Simulation summary

According to r2SCAN, bcc Fe has a magnetic moment per atom of 2.6 μB per atom. Experimentally, Fe (Im-3m) has a saturation moment per atom of 2.2 μB (bulk). According to HSEsol, a (100) film of SiO2 (about 8 Å thick, with S for the outermost O) has an E_vac − E_CBM of 3.4 eV. At the WC level, the (0001) surface of hcp Hf (P63/mmc) (7.6 Å film) shows a DOS near E_F (about ±0.2 eV) of 1.791 states/eV per atom. At the PBE+D3(BJ) level, rhombohedral BiNaS₂(112̄0) (R3̄m) (slab thickness = 4.0 Å) shows an E_vac − E_CBM of 2.5 eV. At the r2SCAN level, Sc substituting for In in InGa3Al2N6 (P-4m2) (1 in 4) shows a substitutional energy of -3.6 eV. According to r2SCAN, monoclinic Ti₃CN₂ (C2/m) has a unit cell dimension a of 9.534 angstrom, a cell length b of 4.261 angstrom, a lattice parameter c of 6.030 angstrom, a crystal density of 5.251 g cm⁻³, a ⟨d_NN⟩ of 2.116 angstrom and a β angle of the conventional unit cell of 108.5 deg. According to r2SCAN, monoclinic ordered InP₀.₆Sb₀.₄ (Cm) has a unit cell dimension a of 7.545 angstrom, a cell length b of 4.356 angstrom and a lattice parameter c of 18.04 angstrom. At the LDA level, tetragonal Al₆CuIrMo(1 0 0) (I4mm) (slab thickness = 8.0 Å) shows a DOS near E_F (about ±0.2 eV) of 0.495 states/eV per atom.